gas-phase reaction Hf(N(CH3)2)3Cp + cyclo[CH2SiH2CH2SiH2] → Hf(CH2SiH2CH2SiH2N(CH3)2)(N(CH3)2)2Cp, second reactant: a molecular model of a carbosilane ring of two Si; surface modeled: a low-k organosilicate by transition-state theory with Eckart tunneling on PW6B95-D3(BJ)//ωB97X-D3(BJ) (remark: not checked against measurements; another of the model's groups binds in the highest saddle, which may lie too low) → log10 of the high-pressure-limit rate constant (cm³ molecule⁻¹ s⁻¹) at 100 °C -23.0, log10 of the high-pressure-limit rate constant (cm³ molecule⁻¹ s⁻¹) at 200 °C -21.9, log10 of the high-pressure-limit rate constant (cm³ molecule⁻¹ s⁻¹) at 300 °C -21.1, log10 of the high-pressure-limit rate constant (cm³ molecule⁻¹ s⁻¹) at 400 °C -20.5
single gas-phase pair of neutral B and Nb atoms, lowest-energy spin-unrestricted solution found by scalar-relativistic LDA (remark: unlike r2SCAN's) → twice the total spin projection (2S_z) at 0.7 Å 2, twice the total spin projection (2S_z) at 0.8 Å 2, twice the total spin projection (2S_z) at 0.9 Å 2, twice the total spin projection (2S_z) at 1.3 Å 0.00, twice the total spin projection (2S_z) at 1.4 Å 0.00, twice the total spin projection (2S_z) at 1.5 Å 0.00
5-layer stack of WSe2 in AbA BcB CbC BcB CbC stacking, stacking notation starts at the bottom, capitals mark anions by HSE06 on r²SCAN+rVV10 geometries (remark: not checked against measurements) → VBM at Γ relative to the vacuum level above -5.247 eV, layer 1 character of the valence-band maximum (bottom layer = 1) 4 %, layer 2 character of the valence-band maximum (bottom layer = 1) 24 %, layer 3 character of the valence-band maximum (bottom layer = 1) 38 %, layer 4 character of the valence-band maximum (bottom layer = 1) 27 %, layer 5 character of the valence-band maximum (bottom layer = 1) 6 %
loss of one H atom from adsorbed NH₃ to the Mo(321) surface, leaving NH₂* and H* by harmonic transition-state theory on rev-vdW-DF2 (remark: this method missed its lab check on barriers) → log10 of the forward rate coefficient in s⁻¹ at 200 °C 6.8, log10 of the forward rate coefficient in s⁻¹ at 300 °C 7.7, log10 of the forward rate coefficient in s⁻¹ at 400 °C 8.4, log₁₀(k_−1/s⁻¹), reverse step, per site with θ = 1 for each reacting adsorbate, T = 300 °C -3.9, log10 of the reactive uptake coefficient per gas-surface collision at T = 300 °C 0.0
monoclinic zirconium oxide, vacancy on the O sublattice, 4-coordinate O site, mean O–Zr bond length 2.21 Å, spin-only moments 1 μB (charge +1) and 0 μB (charge 0), charge +1 in a higher-lying local minimum by DD-r²SCAN (remark: such barriers missed their lab check, and real ones can be far lower) → ΔEb for electron capture, q = +1 (classical, from potential energy curves along the configuration coordinate) 0.31 eV, ΔEb for e⁻ capture (Marcus), initial charge state +1 0.28 eV
CH₂NH₂ adsorbed on the TiSi₂ (131) facet terminated by silicon and titanium (C54 structure, a axis shortest, c axis longest) by optB88-vdW//rev-vdW-DF2 (remark: the same calculation in rev-vdW-DF2 missed its lab check) → formation energy w.r.t. CH₄(g) + NH₃(g) + H₂(g) -0.01 eV
NH₃-aided aqueous reaction of water with the Al₂O₃ model cluster Al(OH)₂(H₂O)-OAl(OH)₂(H₂O) that breaks the Al–O bond, hydrolytic pathway, 1 M etchant, 3 added explicit waters by ωB97M-V/SMD//B3LYP-D4 (remark: this method missed its lab check; the change with temperature is unreliable; the metal has fewer neighbors than in many solids, so may react far more easily than its film; the metal may hold too few waters; ωB97M-V's barriers on metals are below measured ones; forms with a further bridge, which can be much lower, were left out) → ΔG‡(80 °C, largest rise from reactants or any earlier minimum) 39.3 kJ mol⁻¹, log10 of the Eyring rate constant per bond (s⁻¹) at 80 °C and 1 M etchant 7.1
a-C:H with 36 at.% H (modeled as C₉₆H₅₄), one CH4 molecule, guest at the transition state in a single cell's bottleneck, centred 1.65 Å from the closest atom of the undisturbed network, shortest nonbonded contact H···H = 1.74 Å by r²SCAN+rVV10 (remark: the glass is a bond-switching model) → 7th highest harmonic frequency from the guest-only partial Hessian 1370 cm-1, 8th highest harmonic frequency from the guest-only partial Hessian 1340 cm-1, 9th highest harmonic frequency from the guest-only partial Hessian 1320 cm-1, 10th highest harmonic frequency from the guest-only partial Hessian 690 cm-1, 11th highest harmonic frequency from the guest-only partial Hessian 490 cm-1, 12th highest harmonic frequency from the guest-only partial Hessian 420 cm-1
β-Si3N4 [P63/m], Al on Si's site next to interstitial O, charge 0, spin 1/2, about C1 symmetry, nucleus: N with 1 O at 1.44 Å, 2 Si at 1.78 to 1.81 Å and 1 Al at 1.99 Å, 1.44 Å from the atom with the most spin by HSE06 → nitrogen-14 hyperfine interaction tensor eigenvalue closest to zero -1.28 MHz, ¹⁴N HFC principal value Aii (second largest in magnitude) -2.13 MHz, largest-magnitude principal component of the nitrogen-14 hyperfine interaction 8.64 MHz, core contribution to A_iso(¹⁴N) -2.10 MHz
silicon, substitutional Au impurity adjacent to a C interstitial, charge -2, spin 1/2, about Cs symmetry, nucleus: Si with 1 C at 1.81 Å and 3 Si at 2.34 to 2.42 Å, 1.81 Å from the atom with the most spin by DD-PBE0 on HSE06 geometries (remark: another electronic state than HSE06's; the isotropic part lacks core polarization) → isotropic part of the ²⁹Si hyperfine tensor 7.64 MHz, anisotropic HF interaction constant b for ²⁹Si (defined by A∥ = a + 2b) -0.08 MHz
amorphous 2:3:1 indium-gallium-zinc oxide, In atom (neighbours O at 2.08, 2.09, 2.14 and 2.31 Å; H at 2.07 Å; nearest metal Ga at 2.95 Å; 1.93 Å from the defect) at an O vacancy holding one H (charge 0; as H on metal; the missing O was bonded to 1 In and 2 Ga; nearest metals Ga at 1.9 Å, In at 1.9 Å, Ga at 2.1 Å, Ga at 3.1 Å and Ga at 3.6 Å) by HSE06 on r²SCAN geometries (remark: a learned potential made the glass; this form is never the stable one in HSE06) → local s spin magnetization inside the PAW sphere 0.051 electrons, atomic p spin population (PAW sphere) 0.029 electrons, d-projected spin population within the atomic PAW sphere 0.008 electrons
reaction Rh(hfac)(CO)2* → Rh(hfac)(CO)* + CO* on Rh(111), hfac: hexafluoroacetylacetonate by rev-vdW-DF2 (remark: this method puts whole depositions too far uphill) → ΔEr (each adsorbed species calculated separately) 0.09 eV
gas-phase reaction InMe2Et → InHMe2 + C2H4 by transition-state theory on PBE0-D3(BJ) (remark: not checked against measurements) → log10 k∞ (s⁻¹) at 200 °C -4.9, log10 k∞ (s⁻¹) at 300 °C -1.9, log10 k∞ (s⁻¹) at 400 °C 0.2
single gas-phase pair of neutral F and Sb atoms, lowest-energy state found, zero impact parameter, as a function of c.m. collision energy by scalar-relativistic LDA (remark: not checked against measurements) → minimum internuclear distance at a collision energy of 1 eV 1.445 Å, minimum internuclear distance at a collision energy of 3 eV 1.403 Å, minimum internuclear distance at a collision energy of 10 eV 1.302 Å, minimum internuclear distance at a collision energy of 30 eV 1.152 Å, minimum internuclear distance at a collision energy of 100 eV 0.936 Å, minimum internuclear distance at a collision energy of 300 eV 0.701 Å
orthorhombic hafnium dioxide [Pca2₁, #29], F substituting for O adjacent to Ti substituting for Hf, lowest-energy structure taken separately for each charge by r2SCAN (remark: the supercell may bias an open shell's anisotropy; not checked against measurements) → min eig(Pij), elastic dipole tensor, q = -1, EF − E_VBM = 0 (positive for expansion) -0.2 eV, intermediate principal value of the elastic dipole tensor (positive = expansive) for charge state -1, Fermi level at the VBM 3.0 eV, highest elastic dipole principal value for the defect with charge -1, Fermi level at the top of the valence band (expansion positive) 7.0 eV
reactant complex of the gas-phase abstraction MoH2Cp2 + Cl → MoHCp2 + HCl, 2S+1 = 2 by ωB97X-D3(BJ) → S_rel (298 K, 1 bar, separated reactants as zero) -110.7 J/(mol K), molybdenum–chlorine interatomic distance for the additional bond joining the reactants 2.97 Å, Mayer bond index of the additional Mo–Cl bond joining the two reactants 0.54, q_Hirshfeld (first reactant fragment) 0.49 e, net spin population (α − β) on the first reactant moiety 0.78
CH₂NC_ads → CH₂_ads + CN_ads step on the Ru/Si-terminated surface of CsCl-type RuSi(110) by harmonic transition-state theory on optB88-vdW//rev-vdW-DF2 (remark: the same calculation in rev-vdW-DF2 missed its lab check on barriers) → log10 of the forward rate coefficient in s⁻¹ at 200 °C 5.0, log10 of the forward rate coefficient in s⁻¹ at 300 °C 6.5, log10 of the forward rate coefficient in s⁻¹ at 400 °C 7.6, log₁₀(k_−1/s⁻¹), reverse step, per site with θ = 1 for each reacting adsorbate, T = 300 °C 7.5
gas-phase Ni(CO)₃(N₂) fragmentation yielding Ni(CO)₂(N₂) and CO by ωB97M-V//ωB97X-D3(BJ) (remark: not checked against measurements) → bond cleavage energy at 0 K 0.96 eV
single gas-phase pair of neutral Co and Tc atoms, lowest-energy state found, zero impact parameter, as a function of c.m. collision energy by scalar-relativistic r²SCAN (remark: not checked against measurements; r2SCAN's free Co atom has a configuration that isn't the lowest in CCSD(T); r2SCAN's free Tc atom has a configuration that isn't the lowest in CCSD(T)) → minimum internuclear distance at a collision energy of 1 eV 1.640 Å, minimum internuclear distance at a collision energy of 3 eV 1.556 Å, minimum internuclear distance at a collision energy of 10 eV 1.405 Å, minimum internuclear distance at a collision energy of 30 eV 1.225 Å, minimum internuclear distance at a collision energy of 100 eV 1.004 Å
Cl substituting for Si at the coincidence interface of Si-terminated CoSi2(111) with Ru(0001), substituting for Si 2.5 Å from the interface plane, one solute atom per 0.86 nm², matched at 7:13 surface cells, rotated by 5.2°, Ru strained by 2% and 2% by r2SCAN (remark: not checked against measurements; an idealized interface, with no sites tried inside the Ru) → energy change on moving the solute from a substitutional site in bulk CoSi₂ to the segregation site -0.19 eV
gas-phase dissociative electron attachment e⁻ + SH(NMe2) → SH⁻ + NMe2 by B2GP-PLYP-D3(BJ)//ωB97X-D3(BJ) (remark: not checked against measurements) → thermochemical onset at 0 K 0.27 eV
cubic gallium(III) arsenide [F4̄3m, #216], under (001)[100] shear, all other stress components relaxed by RPBE → Cauchy shear stress τ under 1.4% shear deformation 0.68 GPa, Cauchy shear stress τ under 3.5% shear deformation 1.70 GPa, Cauchy shear stress τ under 7% shear deformation 3.38 GPa, Cauchy shear stress τ under 10.5% shear deformation 5.00 GPa, Cauchy shear stress τ under 14% shear deformation 6.48 GPa, Cauchy shear stress τ under 17.5% shear deformation 7.74 GPa
rutile stannic oxide [P4₂/mnm, #136], Fe substituting for Sn, charge +1, spin 3/2, about D2h symmetry, nucleus: Fe with 6 O at 1.90 to 1.93 Å, part of the defect and with the most spin by PBEsol on HSE06 geometries (remark: transition-metal guests' couplings missed their lab check; the ground state is unsure; the orbital term is left out, and may be large) → ⁵⁷Fe Fermi contact coupling -13.6 MHz, ⁵⁷Fe dipolar hyperfine parameter A_dip (A∥ = A_iso + 2A_dip) 0.74 MHz
single NH₃ molecule on freestanding graphene with a pore formed by removing one six-carbon ring and substituting N for the 6 edge atoms, dissociated and chemisorbed by r²SCAN+rVV10 (remark: one such state, which may not be the lowest) → displacement of the most displaced sheet atom 0.21 Å, total spin magnetic moment 0.00 μ_B